DFT results

## Pd6SiGe2 (space group P-6)
PBE results
remark: doubtful: it includes the strain energy of another functional's geometry
energy of mixing from Pd2Si and Pd2Ge in the P-62m structure: 5.129 meV/atom